Computed values

Task: estimate the PBE+D3(BJ) result for GeSSe (space group P3m1).
Answer: formation energy from the elements -0.25 eV per atom

Task: estimate the SevenNet-l3i5 (machine-learned potential) result for Co3PdGeSi3 (space group Pm).
Answer: formation energy from the elements -0.46 eV per atom

Q: What does GGA-PBE give for BaPTe3 (space group P21/c) (remark: doubtful: it includes the strain energy of another functional's geometry)?
A: The formation energy from the elements is -0.69 eV per atom.

Task: estimate the rev-vdW-DF2 result for Hg4CdTe5 (space group I-4m2).
Answer: formation energy from the elements -0.14 eV per atom

Q: What does SevenNet-l3i5 (machine-learned potential) give for Fe3Sb (space group Pm-3m)?
A: The formation energy from the elements is 0.09 eV per atom.

Task: estimate the LDA result for Ga6WTa (space group C2/m) (remark: doubtful: it includes the strain energy of another functional's geometry).
Answer: formation energy from the elements -0.04 eV per atom

Task: estimate the GGA-PBEsol result for Pb3Ge2S5 (space group R-3m).
Answer: formation energy from the elements -0.41 eV per atom

Task: estimate the PET-OMat-S (machine-learned potential) result for Zn2SSe (space group P3m1) (P3m1 order with 38% unlike pairs).
Answer: formation energy from the elements -0.75 eV per atom

Q: What does optB88-vdW give for PtTeSe (space group P3m1)?
A: The formation energy from the elements is -0.32 eV per atom.

Q: What does PET-OMat-S (machine-learned potential) give for PbSn2SeTe2 (space group P21/m)?
A: The formation energy from the elements is -0.38 eV per atom.

Q: What does GGA-PBEsol give for BiNiSrBaO6 (space group F-43m)?
A: The formation energy from the elements is -1.75 eV per atom.

Q: What does PBE+D3(BJ) give for MgAl2O4 (space group Cmcm) (remark: doubtful: it includes the strain energy of another functional's geometry)?
A: The formation energy from the elements is -2.93 eV per atom.
In experiments on MgAl2O4 (spinel, Fd-3m), the formation enthalpy is -2299.9 kJ/mol.